DFT results

Ni2 Re4 Ti3 (space group I4/mmm, tetragonal) | DFT (r2SCAN) | bulk modulus B: 255 GPa
Pb1 Se2 Ta1 (space group P-6m2, hexagonal) | DFT (r2SCAN) | bulk modulus B: 66 GPa
As1 Re3 S3 (space group R-3, rhombohedral) | DFT (r2SCAN) | bulk modulus B: 61 GPa
Ac1 Cl1 O1 (space group R-3m, rhombohedral) | r2SCAN+rVV10 | bulk modulus B: 33 GPa
P1 S1 Ti2 (space group P6_3/mmc, hexagonal) | DFT (PBE) | bulk modulus B: 134 GPa
NaYTe2 (space group R-3m) | DFT (PBE) | bulk modulus B: 29 GPa
Cl8 Li6 Ni1 (space group Fm-3m, cubic) | r2SCAN+U | bulk modulus B: 31 GPa
ordered Ba0.5Sr0.5TaO3 (space group Fm-3m, cubic) | DFT (r2SCAN) | bulk modulus B: 199 GPa
C2 O2 Ti3 (space group R-3m, rhombohedral) | r2SCAN+rVV10 | bulk modulus B: 113 GPa
YHfSbO6 (space group P312) | DFT (r2SCAN) | bulk modulus B: 156 GPa
Na1 O2 Tl1 (space group R-3m, rhombohedral) | r2SCAN+rVV10 | bulk modulus B: 92 GPa
Na2Li2HgAs2 (space group P63/mmc), no spin | DFT (r2SCAN) | bulk modulus B: 26 GPa